With rVV10, we obtain for B2Se2ClF (space group Amm2, No. 38) a formation energy of -0.86 eV per atom.

Experimentally, ZrO2 (phase not stated) has a band gap of 5.8 eV. Calculations on ZrO2 (space group Pnma) with DFT-HSE06 yield a theoretical band gap of 5.82 eV.

With r2SCAN+D3(BJ), we obtain for VF2Cl2 (space group P2/c) (at 4.5 GPa) a volume of 15.9 Å³ per atom.

With MACE-MPA-0 (machine-learned potential), we obtain for Lu3Sc3TaO12 (space group R3, No. 146) a formation energy of -3.56 eV per atom.

With DFT-HSE06, we obtain for ScZr2N (space group Cmmm, No. 65) a bulk modulus of 114 GPa.

Calculations on KTlTeSe4 (space group Cm, No. 8) (+2.4% biaxial strain in (001), no Poisson relaxation) with DFT-PBEsol (remark: doubtful) yield a mean electronic relative permittivity of 13.48 and a long-wavelength refractive index (mean over directions) of 3.672.

Calculations on MgMo2Si2 (space group P4/mbm, No. 127) with DFT-PBEsol yield an elastic constant C33 of 348.3 GPa, an elastic constant C44 of 124.6 GPa, a Poisson's ratio (Hill average) of 0.242, a longitudinal speed of sound in a polycrystal of 7.305 km/s, a transverse speed of sound in a polycrystal of 4.262 km/s and an elastic Debye temperature of 578.8 K.

With BEEF-vdW, we obtain for MgNb2B6 (space group P6/mmm) a lowest optical phonon at the zone centre (negative if imaginary) of 237.7 cm⁻¹.

With DFT-r2SCAN, we obtain for LaY3 (space group P-6m2, No. 187) a density of states within about 0.2 eV of the Fermi level of 1.726 states/eV per atom, a mean Fermi velocity of 2.323 10⁵ m/s, a Drude plasma energy (mean over directions) of 2.956 eV, a Drude plasma energy (in the basal plane) of 2.785 eV, a Drude plasma energy (along c) of 3.272 eV and a resistivity times mean free path, ρλ (mean over directions) of 16.34 10⁻¹⁶ Ω m².

Calculations on FeB2 (space group P6/mmm, No. 191) with rev-vdW-DF2+SOC yield a density of states within about 0.2 eV of the Fermi level of 0.663 states/eV per atom, a largest spin moment on one atom of 0.579 μB and a largest orbital moment on one atom, in size of 0.016 μB.

With r2SCAN+rVV10, we obtain for MoS3 (space group Pnma, No. 62) a lowest optical phonon at the zone centre (negative if imaginary) of 32.85 cm⁻¹.

With HSEsol+SOC, we obtain for Cr2MoVN4 (space group P3m1) (+2.4% biaxial strain in the (0001) plane) a volume of 8.7 Å³ per atom.

With DFT-r2SCAN, we obtain for ScCoFeGe2 (space group I-4m2, No. 119) (-1.5% equibiaxial strain in (001)) a lowest optical phonon at the zone centre (negative if imaginary) of 139.5 cm⁻¹.

Calculations on MgZn4Te4Se (space group I-4, No. 82) with DFT-r2SCAN yield a mean electronic relative permittivity of 6.970 and a long-wavelength refractive index (mean over directions) of 2.640.

Calculations on Ta3WN4 (space group P-6m2, No. 187) with DFT-r2SCAN yield a volume of 10.6 Å³ per atom.

With DFT-r2SCAN, we obtain for CdAl3N (space group Pm-3m, No. 221) (remark: without LO-TO splitting) a highest zone-center phonon frequency of 402 cm⁻¹.

With SCAN, we obtain for BaAg2Ga (space group R-3m, No. 166) a density of states within about 0.2 eV of the Fermi level of 0.488 states/eV per atom and a mean Fermi velocity of 6.224 10⁵ m/s.

With DFT-r2SCAN, we obtain for Lu2NbBiO8 (space group C2, No. 5) a mean electron effective mass of 1.31 electron masses.

Calculations on HgZn4STe4 (space group R3m, No. 160) (+1% axial strain along [1-100] at fixed cross-section) with Stillinger-Weber (force field) (remark: without LO-TO splitting) yield a highest zone-center phonon frequency of 391 cm⁻¹.

Calculations on BaSrMg2 (space group P4/mmm, No. 123) with MS0 yield a formation energy of -0.04 eV per atom.

Calculations on Hf2SnSb3 (space group P-4m2) (+2.25% biaxial strain in the (100) plane) with WC yield a density of states within about 0.2 eV of the Fermi level of 0.383 states/eV per atom.

Calculations on Ga2IBr (space group C2/m, No. 12) with HSE06+D3(BJ) yield a formation energy of -0.67 eV per atom.

With DFT-r2SCAN, we obtain for TiAgAl6 (space group P4/mmm) a density of 4.119 g/cm³, a mean distance to the nearest neighbour of 2.805 Å, a lattice constant a of 3.966 Å, a lattice constant c of 8.140 Å and a mean distance from the Ag site to its 12 nearest neighbours of 2.846 Å.

Calculations on Hf2InC (space group R3m) with r2SCAN+rVV10 yield a volume of 17.4 Å³ per atom.

With HSE06+D3(BJ), we obtain for Hf3PtSe8 (space group P-3m1, No. 164) (-1.6% equibiaxial strain in (0001)) a volume of 22.3 Å³ per atom.

With DFT-r2SCAN, we obtain for Mg7Se2Te5 (space group R3m, No. 160) a theoretical smallest direct gap of 2.483 eV.

Calculations on rhombohedral Ni3Se2 with DFT-r2SCAN yield a resistivity from phonons at 300 K (in the basal plane) of 16.08 μΩ cm, a resistivity from phonons at 300 K (along c) of 18.16 μΩ cm, an electron-phonon coupling constant λ of 0.157 and an electrons' mean free path at 300 K of 11.67 nm.

With DFT-PBEsol, we obtain for Ti2VGeSi5 (space group C2, No. 5) a density of states within about 0.2 eV of the Fermi level of 0.346 states/eV per atom, a shear modulus (Hill average) of 134.6 GPa, a Young's modulus (Hill average) of 315.0 GPa, a Poisson's ratio (Hill average) of 0.170, a longitudinal speed of sound in a polycrystal of 8.334 km/s and a transverse speed of sound in a polycrystal of 5.253 km/s.

Calculations on Ag2CuAsS4 (space group I-4) with rSCAN yield a hole mass (harmonic mean over directions) of 0.313 m_e.

Calculations on Ti2TaW5 (space group C2/m, No. 12) (+1.5% equibiaxial strain in (001)) with PET-OMAD-S (machine-learned potential) yield an energy relative to the unstrained cell of 5.929 meV/atom and a mean in-plane stress, positive in tension of 3.976 GPa.

With DFT-r2SCAN, we obtain for SrAlGaB2O7 (space group R3) (+3% biaxial strain in the (0001) plane) (remark: without LO-TO splitting) a highest zone-center phonon frequency of 1245 cm⁻¹.

With DFT-PBEsol, we obtain for Mg2CdZnO4 (space group R3m, No. 160) a static dielectric constant of 16.6.